First-principles data

Q: What does GGA-PBE give for α-rhodium(III) oxide (+0.75% (10-10) biaxial strain)?
A: The hole mass (harmonic mean over directions) is 2.321 m_e, the energy relative to the unstrained cell is 1.080 meV/atom and the mean in-plane stress, positive in tension is 2.264 GPa.

Task: estimate the rev-vdW-DF2 result for hcp ruthenium (+0.75% (0001) biaxial strain) (remark: without LO-TO splitting).
Answer: top optical phonon 263 cm-1

Task: estimate the rSCAN result for ZrMnCoAl (#216).
Answer: net moment 1.3 μB/atom

Task: estimate the GGA-PBEsol result for CoAgAl2 (#123).
Answer: lattice constant a 2.850 Å, lattice constant c 6.704 Å, density 6.733 g/cm³, mean distance to the nearest neighbour 2.540 Å, shortest distance from Ag to its first shell of neighbours 2.810 Å and longest distance from Ag to its first shell of neighbours 2.850 Å